First-principles data

[scalar-relativistic r2SCAN] neutral Sn atom interacting with a neutral Cs atom in vacuum, lowest-lying electronic state obtained: excitation energy from the lowest to the next electron configuration found at 1 Å = 0.56 eV, excitation energy from the lowest to the next electron configuration found at 2.2 Å = 0.99 eV, excitation energy from the lowest to the next electron configuration found at 2.4 Å = 0.39 eV, excitation energy from the lowest to the next electron configuration found at 2.6 Å = 0.17 eV, excitation energy from the lowest to the next electron configuration found at 2.8 Å = 0.62 eV, excitation energy from the lowest to the next electron configuration found at 3 Å = 0.96 eV
[LAK ΔSCF on r2SCAN geometries] amorphous multicomponent oxide with In, Ga and Zn cations in a mole ratio of 3:1:1, nearest metal to an H on metal at interstitial H (charge -1) (remark: not checked against measurements; a learned potential made the glass; without the cell's charged background, about 0.2 eV higher per unit of positive charge; some sites include a lasting rearrangement of the glass; most sites probably have a lower form): Zn 2p core-level shift (CLS) averaged over 4 Zn sites and referenced to the mean Zn binding energy in the defect-free film = 0.08 eV, lowest shift in Zn 2p core-electron binding energy (ΔCEBE) among 4 zinc sites, measured from the zinc mean in the defect-free film = -0.21 eV, Zn 2p BE shift vs. the defect-free film's Zn mean (highest of 4 sites occupied by Zn) = 0.41 eV
[r2SCAN ΔSCF on r2SCAN+rVV10 geometries] Mo(110) with one threefold-site O atom per two top-layer Mo atoms (2×1 periodicity), C atom (in C4H10Al; bonded to 2 H, C and Al; one of 2 alike) of reacted AlEt3 (split into C4H10Al (on O) and C2H5 (on Mo)), coverage = 0.89/nm2 (remark: its lab check passed, but had no case like this; other products may be lower): C 1s core-level binding energy relative to E_F (calibrated against one experimental peak) = 283.16 eV
[r2SCAN] amorphous In-Ga-Zn oxide (In:Ga:Zn = 3:1:2), O atom (bonded to 1 In and 2 Zn; 3.24 Å from the defect) at interstitial H (charge -1; as H on metal; nearest metals Zn at 1.8 Å, In at 1.9 Å, In at 2.8 Å, Zn at 3.1 Å and Ga at 3.3 Å) (remark: such values missed their lab check; a learned potential made the glass; usually not the lowest form at this charge): ¹⁷O NMR quadrupolar coupling parameter C_Q = 4.08 MHz, electric field gradient asymmetry parameter = 0.86
[PBEsol on r2SCAN geometries] nickel monoaluminide (space group Pm-3m), substitutional Mn on the Ni sublattice at an anti-phase boundary on (112), displacement vector 1/2[11-1] (remark: not checked against measurements; this method finds another magnetic state): segregation energy at the site closest to the fault plane (negative = bound) = -0.314 eV
[transition-state theory on r2SCAN+rVV10] otherwise hydrogen-covered 4H-SiC(000-1), reaction N2(g) → N2* (addition to dangling bonds; one N atom bonds to each site) at two neighbouring top atoms (bare C and bare C), in-plane supercell area 0.98 nm² (remark: this method missed its lab check on barriers; a spin crossing wasn't calculated; its electronic state is in doubt): log rate (base 10, s⁻¹ per free site) with the gas at 1 Torr as the initial state, at 1100 °C = 1.3, log rate (base 10, s⁻¹ per free site) with the gas at 1 Torr as the initial state, at 1350 °C = 1.7, log rate (base 10, s⁻¹ per free site) with the gas at 1 Torr as the initial state, at 1600 °C = 2.0
[r2SCAN+rVV10] amorphous HfO2 with 6.7 OH per 100 Å² of surface, HfI4 adsorbed on a full inhibitor layer of butylphosphonic acid (bound by BuPO3H2 + OH* → PC4H10O3* + H2O; 3.3 per nm²), less one molecule per cell,, in-plane cell area 1.19 nm² (remark: one patch of a glass that a learned potential made): minimum interatomic distance between Hf of the adsorbed molecule and O of the inhibitor layer = 1.96 Å, elevation of the precursor's Hf above the highest non-hydrogen atom of the undisturbed layer = -1.5 Å, q_Bader of the adsorbed molecule = 0.01 e
[r2SCAN] low-density amorphous structure of InGaZnO4 at 4.75 grams per cubic centimetre, O atom (bonded to 1 In, 1 Ga and 1 Zn; 3.06 Å from the defect) at interstitial H (charge -1; as a hydroxyl; nearest metals Ga at 2.4 Å, Zn at 2.6 Å, In at 2.6 Å, Ga at 3.0 Å and Ga at 3.1 Å) (remark: not checked against measurements; a learned potential made the glass; metals trap two of the electrons, and in HSE06 such forms are almost never as stable as charge +1; includes a lasting rearrangement of the glass; without the cell's charged background, about 0.2 eV higher per unit of positive charge; with the core hole its sign may differ): O 1s XPS binding energy shift (initial-state approximation) referenced to the mean of all O sites in the defect-free film = 0.05 eV, initial-state O 1s core-level shift (CLS) from the same atom's binding energy in the pristine structure = -0.10 eV
[rev-vdW-DF2] one Ti atom filling a single Ru vacancy in the uppermost plane of the Al/Ru-terminated RuAl (110) facet: vertical offset of Ti above the highest atoms of the clean substrate = -0.19 Å, off-center displacement of Ti = 0.17 Å, closest titanium–ruthenium contact distance = 2.59 Å, closest titanium–aluminum contact distance = 2.65 Å, Bader charge on Ti = 1.05 e, maximum relaxation distance of any host atom = 0.28 Å
[optB88-vdW//rev-vdW-DF2] C2H6 adsorbed on Si-terminated NiSi2(111) (remark: the same calculation in rev-vdW-DF2 missed its lab check): adsorption energy ΔE_ads (exothermic negative) = -0.26 eV, energy of formation from CH4(g) and H2(g) = 0.45 eV
[ωB97M-V//ωB97X-D3(BJ)] gaseous PtBr3⁻, anion of: platinum tribromide: spin multiplicity of the ground state = 1
[harmonic transition-state theory on optB88-vdW//rev-vdW-DF2] the reaction Mo(HF)(NH)F2* → Mo(NH)F2* + HF* on Mo/N-terminated β-Mo2N(001) (remark: the same calculation in rev-vdW-DF2 missed its lab check on barriers): log10 of the forward rate constant in s⁻¹ at 200 °C = 9.6, log10 of the forward rate constant in s⁻¹ at 300 °C = 10.3, log10 of the forward rate constant in s⁻¹ at 400 °C = 10.8, log10 of the reverse rate constant in s⁻¹ at 300 °C, per site at unit coverages = 6.2
[HISS] near-interface N_O plus F in an a-Al2O3/a-InGaZnO4 stack, d_int = 6.5 Å (in a-InGaZnO4, from interface #1) (remark: one site in one model; a metastable level in HSE06; the same calculation in HSE06 missed its lab check): ε(-1/-2) − E_VBM, a-InGaZnO4 = 2.46 eV
[r2SCAN+rVV10//rev-vdW-DF2] reaction Ru(acac)(CO)* → Ru(acac)* + CO* on Ru(10-15), acac: acetylacetonate (remark: this method puts whole depositions too far uphill): reaction energy with each species adsorbed separately = -0.19 eV
[DD-RSH-CAM] lead zirconate titanate 50/50 (space group R3m), N in an interstitial position (N_i) (remark: a lower state may be missing; a further charge may be stable; this method missed its lab check): highest stable charge state = 3 e
[PBE0-D3(BJ)] gaseous Sb(OSiMe3)3: dipole moment μ = 1.15 D, HOMO energy level = -7.52 eV, theoretical ε_LUMO − ε_HOMO = 6.93 eV, ZPE correction to the electronic energy = 907.7 kJ mol⁻¹, standard molar entropy at 298 K = 765 J/(mol K), strongest infrared absorption peak, harmonic wavenumber = 920 cm⁻¹
[one-shot HSE06 on r2SCAN+rVV10 orbitals and geometries] free-standing (112) slab of tetragonal (P42/nmc) ZrO2 with 8 cation layers, 2 oxygen per 37 Å² of each face exchanged for 2 fluorine apiece, indices for lattice parameters 3.6, 3.6 and 5.2 Å (remark: not checked against measurements; the k-mesh can miss a band edge): ionisation energy (mean of both faces) = 10.25 eV, electron affinity averaged over both surfaces = 4.21 eV, theoretical band-gap energy (counting any surface states) = 6.03 eV
[ωB97M-V without VV10//ωB97X-D3(BJ)] gaseous WO2S, name: dioxosulfidotungsten (remark: not checked against measurements): electronic contribution to the mean static polarizability = 9.81 Å³
[PBEsol] cubic boron monoarsenide, Na in an interstitial position (Na_i), in the energetically most favorable arrangement on its migration route (remark: not checked against measurements): principal value of the isotropic elastic dipole tensor, P, for q = +1 and E_F = E_VBM (positive = expansive) = 14.8 eV
[PBE0-D3(BJ)/SMD//B3LYP-D4] Si-O bond-breaking reaction in wet etching of As-doped oxide (modeled as a Si(OH)3-OAs(OH)2 cluster) by aqueous HF2⁻, with 3 extra explicit water molecules and 1 M etchant, via an associative route (remark: this method missed its lab check): ΔG‡ at 25 °C (maximum rise in G from the reactants or any prior minimum) = 50.4 kJ mol⁻¹, log10(k_Eyring/s⁻¹) per bond at 25 °C with 1 mol/L etchant = 4.0
[transition-state theory on RPBE//r2SCAN+rVV10] clean Si(001)-(2×1) with its surface layer replaced by Ge, reaction P (second layer) + Ge (top layer) → P (top layer) + Ge (second layer) (direct exchange between the top two layers; the two bonded atoms swap places directly, with no adatom or vacancy to help), in-plane supercell area 2.36 nm² (remark: not checked against measurements): log₁₀ of the first-order rate constant for barrier crossing at 400 °C, in s⁻¹ = 1.0, log₁₀ of the first-order rate constant for barrier crossing at 600 °C, in s⁻¹ = 3.9, log₁₀ of the first-order rate constant for barrier crossing at 800 °C, in s⁻¹ = 5.6, log₁₀ of the first-order rate constant for barrier crossing at 1000 °C, in s⁻¹ = 6.8
[r2SCAN+rVV10 with HSE06 band edges] rhombohedral germanium(II) telluride, Ar in an interstitial position (Ar_i) (remark: the carriers may be the host's own; a charge may not be stable; a lower state may be missing; the guest may have taken a host atom's site; a further charge may be stable; this method missed its lab check): highest stable charge state = 0.00 e, lowest charge state that is stable = -2 e
[r2SCAN with a full core hole] amorphous In-Ga-Zn oxide (In:Ga:Zn = 2:1:1), O atom (of a hydroxyl; neighbours Zn at 2.02 Å (which has 4 O), Zn at 2.09 Å (5 O), In at 2.17 Å (6 O); H at 0.996 Å; 1.0 Å from the defect) at interstitial H (charge +1; as a hydroxyl; nearest metals Zn at 2.4 Å, In at 2.6 Å, Zn at 2.6 Å, Ga at 2.7 Å and In at 2.8 Å), 1 eV broadening, energy scale calibrated to ZnO's measured peak (remark: such values missed their lab check; a learned potential made the glass; includes a lasting rearrangement of the glass): oxygen K-edge photoabsorption onset (defined by σ reaching 0.25 Mb) = 533.49 eV, O K-edge XAS centroid (528–548 eV) = 539.69 eV, O K-edge XAS peak position (1st of 3 peaks) = 535.5 eV, hν at the 2nd of 3 O K-edge absorption maxima = 539.0 eV, position of the 3rd of 3 oxygen K-edge X-ray absorption peaks = 541.9 eV
[PBEsol ΔSCF on r2SCAN+rVV10 geometries] pristine TiN (100) facet, surface N atom (bonded to 5 Ti, and to Ti of the adsorbate; 0.1 Å above the adsorbate-free surface's top heavy atom) beside intact adsorbed TiCl4, coverage = 0.86/nm2 (remark: its lab check passed, but had no case like this): N 1s core-level binding energy relative to E_F (calibrated against one experimental peak) = 397.82 eV, XPS chemical shift of N 1s from the substrate component = 0.39 eV
[r2SCAN+rVV10] Si substituting for Al at the coincidence interface of Al-terminated θ-CuAl2(001) with two sheets of graphene, interfacial area of 1.08 nm² per solute, 3:20 surface-cell matching, rotated 15°, strains of 3.5% and -0.4% applied to the graphene (remark: the same calculation in r2SCAN missed its lab check; an idealized interface, with no sites tried inside the graphene): change in Griffith work of interfacial separation per solute atom (Rice-Wang, negative if embrittling), solute on the CuAl2 fracture surface = 0.03 eV, W_sep(segregated) − W_sep(clean) per unit area, solute on the CuAl2 fracture surface = 0.00 J m-2
[HSE06] beta-trisilicon tetranitride, Os-for-Si substitution (OsSi), M_tot = 0 μ_B at q = 0, M_tot = 1 μ_B at q = -1 (remark: such values missed their lab check): relaxation energy in charge state 0, from the equilibrium geometry of charge state -1 = 0.83 eV, Huang–Rhys factor in charge state 0, starting from the geometry of charge state -1 = 20, effective vibrational quantum ħΩ at charge 0 along the generalized coordinate Q between charge states 0 and -1 = 35 meV, relaxation energy in charge state -1, from the equilibrium geometry of charge state 0 = 0.81 eV, Huang–Rhys factor in charge state -1, starting from the geometry of charge state 0 = 19, effective vibrational quantum ħΩ at charge -1 along the generalized coordinate Q between charge states 0 and -1 = 34 meV
[r2SCAN on HSE06 geometries] rutile germanium(IV) oxide, N-for-O substitution (NO), 0 charge state, S = 1/2, near-C2v symmetry: total net spin on germanium atoms = -0.03 electrons, total net spin on nitrogen atoms = 0.88 electrons, total net spin on oxygen atoms = 0.15 electrons
[B3LYP-D4/C-PCM] the aqueous cleavage of the Si-C bond of Si(OH)3-CH3 (a cluster model of a low-k organosilicate) by F⁻ with NH4⁺, 3 further explicit waters, etchant at 1 mol/L, its parts already together, associative path (remark: this method missed its lab check): G(top) − G(bottom) at 25 °C for the two points that set the ωB97M-V barrier = 189.1 kJ mol⁻¹
[rev-vdW-DF2] bare W(110), ordered monolayer of the carboxylic acid C13H26O2 (R-COOH → RCOO* + ½ H2, R = dodecyl), 4.04 molecules per nm², 2 per cell (remark: this kind of calculation missed its lab check; such changes were mostly too negative): overlayer-induced change in work function ΔW = -2.06 eV
[optB86b-vdW] a bilayer of α-In2Se3-type Ga2Se3 (fourfold side down) on α-In2Se3-type Ga2Se3 (fourfold side up) in AcBbA BcCaB stacking, sites lettered from the bottom, anions in capitals (remark: not checked against measurements): theoretical band-gap energy = 0.73 eV
[transition-state theory with Eckart tunneling on r2SCAN-D4//ωB97X-D3(BJ)] gas-phase abstraction reaction of H atoms with WCl6 to give WCl5 and HCl (remark: not checked against measurements; a lower saddle may exist; strong spin-orbit coupling is left out): log10 k_HPL at 100 °C (k in cm³/molecule/s) = -8.7, log10 k_HPL at 200 °C (k in cm³/molecule/s) = -8.8, log10 k_HPL at 300 °C (k in cm³/molecule/s) = -8.8, log10 k_HPL at 400 °C (k in cm³/molecule/s) = -8.8
[ωB97X-D3(BJ)] gaseous TiCl3(OAc)⁻, doublet, anion of: (acetato)trichlorotitanium: minimum bond angle θ(Cl–Ti–O) = 90 deg, largest chlorine–titanium–oxygen bond angle = 151 deg, O–Ti–O angle = 61 deg